Calculated properties

According to DFT-PBEsol, the (001) surface of NiSe2 (I41/amd) (9.7 Å film) has a specific surface energy of 0.48 J/m². At the DFT-r2SCAN level, a (11-20) slab of WCr₃Al₂C₂ (P3m1, trigonal) (7.2-Å-thick slab) (remark: doubtful) shows a specific surface energy of 2.18 J/m². At the MEAM (force field) level, a (1 0 0) slab of TiNi₈ (I4/mmm, tetragonal) (3.7-Å-thick slab) shows a specific surface energy of 2.32 J/m². At the PET-OMat-S (machine-learned potential) level, a (1 0 0) slab of Ba₆Mg₂In (Fmmm, orthorhombic) (6.1-Å-thick slab) shows a specific surface energy of 0.28 J/m². According to DFT-HSE06, a (0 1 0) slab of Sn₄OF₆ (P2₁2₁2₁, orthorhombic) (10.7-Å-thick slab) has a specific surface energy of 0.08 J/m². At the DFT (LDA) level, a (1 1 0) slab of CaMgYZn (P4mm, tetragonal) (7.6-Å-thick slab) (remark: doubtful: it includes the strain energy of another functional's geometry) shows a specific surface energy of 0.90 J/m². According to PET-OMAD-S (machine-learned potential), a (1 1 0) slab of W₅Mo (P4/mmm, tetragonal) (4.5-Å-thick slab) has a specific surface energy of 3.27 J/m². At the DFT-r2SCAN level, the (001) surface of V4Rh (C2/m) (13.1 Å film) shows a specific surface energy of 3.01 J/m². According to DFT-PBEsol, a (1 0 0) slab of SrNi₄In₂ (I4/mcm, tetragonal) (7.8-Å-thick slab) has a specific surface energy of 1.27 J/m². At the PET-MAD-S 1.6 (machine-learned potential) level, a (0 1 0) slab of Cd₄S₃Te (Cm, monoclinic) (6.4-Å-thick slab) shows a specific surface energy of 0.35 J/m². At the PET-OMat-S (machine-learned potential) level, a (1 0 0) slab of Zr₄N₃ (I4/mmm, tetragonal) (4.5-Å-thick slab) shows a specific surface energy of 1.44 J/m². According to DFT-HSE06, a (1 0 0) slab of Sc₄SiSe₃ (I4/mmm, tetragonal) (10.8-Å-thick slab) (remark: doubtful: it includes the strain energy of another functional's geometry) has a specific surface energy of 0.59 J/m². According to optB88-vdW, a (0 0 1) slab of Au₃Ag₂Zn₂ (C2/m, monoclinic) (18.9-Å-thick slab) (remark: doubtful: it includes the strain energy of another functional's geometry) has a specific surface energy of 1.61 J/m². According to PET-OMat-S (machine-learned potential), a (1 0 0) slab of KCdAs (P4/nmm, tetragonal) (4.5-Å-thick slab) has a specific surface energy of 0.30 J/m². According to EAM (force field), a (1 1 0) slab of Ti₂MoCu (P4/mmm, tetragonal) (6.7-Å-thick slab) has a specific surface energy of 1.66 J/m². According to DFT-HSE06, a (0 0 1) slab of Cr₄SnS₈ (F-43m, cubic) (15.0-Å-thick slab) (remark: doubtful: it includes the strain energy of another functional's geometry) has a specific surface energy of 0.29 J/m². According to optB88-vdW, a (0 1 0) slab of TaNbAu₂ (Cmm2, orthorhombic) (8.4-Å-thick slab) (remark: doubtful: it includes the strain energy of another functional's geometry) has a specific surface energy of 1.99 J/m². At the DFT-r2SCAN level, a (1 1 0) slab of Heusler Co₂MnGa (8.0-Å-thick slab) (remark: doubtful: it includes the strain energy of another functional's geometry) shows a specific surface energy of 2.21 J/m². At the DFT-HSE06 level, a (11-20) slab of CaCdPH (P6₃mc, hexagonal) (8.4-Å-thick slab) shows a specific surface energy of 0.69 J/m². At the DFT-PBEsol level, the (010) surface of PtGeSb (P21/c) (6.4 Å film) shows a specific surface energy of 1.08 J/m². At the DFT-PBEsol level, a (1 0 0) slab of Rb₂AgNbS₄ (Fddd, orthorhombic) (7.3-Å-thick slab) shows a specific surface energy of 1.01 J/m². According to r²SCAN+D3(BJ)-ATM, a (1 1 0) slab of NbRuCu (I4mm, tetragonal) (6.8-Å-thick slab) has a specific surface energy of 2.39 J/m². At the SevenNet-0 (machine-learned potential) level, the (101) surface of RhAuIn4 (P4/mmm) (11.1 Å film) shows a specific surface energy of 0.50 J/m². At the DFT-PBEsol level, a (1 1 0) slab of YZn₄Ga₂ (Cmmm, orthorhombic) (11.6-Å-thick slab) shows a specific surface energy of 1.26 J/m². At the DFT-PBEsol level, a (11-20) slab of Hf₃NbAl₂C₂ (P3m1, trigonal) (6.4-Å-thick slab) shows a specific surface energy of 2.52 J/m². At the HISS level, the (001) surface of Ni5GeAs2 (Immm) (16.8 Å film) (remark: doubtful: it includes the strain energy of another functional's geometry) shows a specific surface energy of 1.26 J/m². At the SOGGA level, a (1 1 0) slab of Ca₄LaSe₅ (I4/mmm, tetragonal) (8.9-Å-thick slab) (remark: doubtful: it includes the strain energy of another functional's geometry) shows a specific surface energy of 0.50 J/m². At the PET-MAD-S 1.6 (machine-learned potential) level, the (010) surface of MgCdTe2 (C2/m) (10.5 Å film) shows a specific surface energy of 0.51 J/m². At the MS0 level, the (010) surface of Ga2AlAsTe3 (Cm) (6.1 Å film) (remark: doubtful: it includes the strain energy of another functional's geometry) shows a specific surface energy of 0.45 J/m². According to DFT-PBEsol, a (1 0 1) slab of Ca₅Mg₄Y (P4/mmm, tetragonal) (15.2-Å-thick slab) has a specific surface energy of 0.72 J/m². At the WC level, a (11-20) slab of Hf₂ZrC₂N (P-3m1, trigonal) (9.8-Å-thick slab) (remark: doubtful: it includes the strain energy of another functional's geometry) shows a specific surface energy of 3.63 J/m². At the MS-PBEl level, a (1 0 0) slab of Al₅AsSb₄ (Imm2, orthorhombic) (8.6-Å-thick slab) (remark: doubtful: it includes the strain energy of another functional's geometry) shows a specific surface energy of 0.60 J/m².